With r2SCAN, we obtain for francium hydride (FrH) [Pm-3m] a calculated Kane energy parameter of the lowest vertical band-to-band transition of 2.73 eV.